Computed values

r²SCAN run on Ca1 O4 Ta2 (Cmcm, No. 63) finished: E_f = -2.58 eV atom⁻¹
HSE06 run on O4 Re1 Tl1 (I41/a, No. 88) finished: E_f = -1.50 eV atom⁻¹
r²SCAN run on Ag2 Ge1 O3 (Pbcm, No. 57) finished: E_f = -0.96 eV atom⁻¹
r²SCAN run on Cl6 Mg1 Pb1 (P-31c, No. 163) finished: E_f = -1.33 eV atom⁻¹
r²SCAN run on C4 Nb1 Sc4 (C2/m, No. 12) finished: E_f = -0.64 eV atom⁻¹
r2SCAN+U run on Ca1 Co2 O12 Si3 Y2 (I41/acd, No. 142) finished: E_f = -3.09 eV atom⁻¹
r²SCAN run on Zn21S20 (Cm) finished: E_f = -0.92 eV atom⁻¹
r²SCAN run on CsMo2O6 (Cmmm) finished: E_f = -2.17 eV atom⁻¹
r²SCAN run on N3 O2 Sc5 (R-3m, No. 166) finished: E_f = -2.67 eV atom⁻¹
r²SCAN run on Cu1 Mg1 Mo1 O8 W1 (P-1, No. 2) finished: E_f = -2.14 eV atom⁻¹
r2SCAN+rVV10 run on Ga2 K1 Rh1 (P4/nmm, No. 129) finished: E_f = -0.27 eV atom⁻¹
r2SCAN+rVV10 run on LiSr2Zn2As3 (P63/mmc) finished: E_f = -0.95 eV atom⁻¹